Simulation summary

We ran PBEsol on LiCd2InTeSe3 in #8 and found that its hole effective mass (harmonic mean over directions) is 0.276 m0, its G_Hill is 13.72 GPa, its polycrystalline Young's modulus (Hill) is 36.77 GPa, its maximum zone-centre vibrational frequency of the computational cell is 337.7 cm⁻¹, its ΔE_mix vs. I-42m LiCd2InTe4 and I-42m LiCd2InSe4 is 5.882 meV/atom and its Hill-averaged Poisson ratio is 0.340.

When ordered Cs0.5Li0.5I in #71 is calculated with r2SCAN+D3(BJ)-ATM (remark: doubtful), the hole effective mass (harmonic mean over directions) is 1.014 m0.

When CsMgAs in P4/nmm is calculated with PBEsol, the hole effective mass (harmonic mean over directions) is 0.667 m0, the G_Hill is 16.45 GPa, the polycrystalline Young's modulus (Hill) is 39.24 GPa, the elastic stiffness coefficient c11 is 59.07 GPa and the elastic stiffness coefficient c12 is 7.61 GPa.

When Al4SnSiS2 in I-4 is calculated with r2SCAN, the hole effective mass (harmonic mean over directions) is 0.413 m0.

We ran LDA on MgZnGeSe4 in I-4 (remark: doubtful) and found that its hole effective mass (harmonic mean over directions) is 0.837 m0.

When InGa3Sb3As in #6 is calculated with HSE06, the hole effective mass (harmonic mean over directions) is 0.096 m0 and the ΔE_mix vs. Pm InGa3Sb4 and Pm InGa3As4 is -2.934 meV/atom.

When Na6OS2 in #164 is calculated with r2SCAN+D4, the hole effective mass (harmonic mean over directions) is 0.946 m0.

We ran PBEsol on AlScIn2N4 in Cmmm (remark: doubtful) and found that its hole effective mass (harmonic mean over directions) is 0.590 m0.